Computed values

Compound  Symmetry  System  Method  Remark  Result
NbMnAs  P-62m  (10-10) surface, 5.6 Å film  HSE12s  not the ground state  net spin moment 0.94 μB per atom
monoclinic W3Cu2Al4  C2/m  -  GGA-PBEsol  -  atomic volume 14.2 Å³ per atom
SrMn2F6  C2/m  (010) surface, 8.1 Å film  HSE  not the ground state  mean nearest-neighbour distance 2.089 angstrom; distance between the top and bottom atomic planes of the slab 6.522 angstrom; minimum interatomic distance 1.935 angstrom
monoclinic PdF5  C2/c  neutral F self-interstitial, 36-atom cell  vdW-DF3-opt1  -  density of electronic states g(E) within roughly 0.4 eV on either side of the Fermi level 0.764 states/eV per atom
orthorhombic Ti2Ni  Cmcm  (010) slab, 8.6 Å film  HSE  -  density of electronic states g(E) within roughly 0.2 eV on either side of the Fermi level 0.821 states/eV per atom
Sr2Cu3O5  Cmmm  (100) surface, 5.8 Å film  GGA-PBEsol  -  density of electronic states g(E) within roughly 0.2 eV on either side of the Fermi level 0.395 states/eV per atom
FrRb3Te2  P-4m2  neutral Te vacancy, 24-atom cell, from the pure elements  PET-MAD-S 1.6 (machine-learned potential)  -  energy of formation 4.17 eV
hexagonal lithium potassium sulfate (KLiSO4)  P63  N-on-O substitution (2-fold site), 1 in 24  vdW-DF-cx  doubtful: it includes the strain energy of another functional's geometry  substitutional energy 4.72 eV
Ba2InGaO5  Ima2  -  GGA-PBEsol  doubtful  orientationally averaged effective hole mass (harmonic average) 0.703 m₀
orthorhombic ordered PbSe0.75Te0.25  Imm2  (100) slab, 12.4 Å film  HSE  -  CBM depth below vacuum 3.49 eV
orthorhombic TaWSe4  Pmma  2D sheet, 1 layer  r²SCAN+rVV10  -  ΔH_f -0.68 eV atom⁻¹
tetragonal Sr2MnO3Cl  P4/nmm  (100) slab, 5.8 Å film  HSE  -  CBM depth below vacuum 2.89 eV
tetragonal NbW2CrN2  P4mm  -  GGA-PBEsol  -  atomic volume 11.3 Å³ per atom
triclinic Hg2Zn4S3Se3  P1  neutral S self-interstitial, 24-atom cell  r²SCAN  -  displacement d_max of the most displaced host atom 0.967 angstrom
monoclinic La6PSb5  C2/m  -  LAK  -  density of electronic states g(E) within roughly 0.4 eV on either side of the Fermi level 0.115 states/eV per atom
tetragonal MoCuAl4  P4/mmm  Fe-on-Cu substitution, 1 in 4  HSE  -  density of electronic states g(E) within roughly 0.4 eV on either side of the Fermi level 0.411 states/eV per atom; near-E_F spin polarization -6.71 %; net μ_spin per cell 4.219 μ_B; largest single-site spin moment (m_max) 2.370 μ_B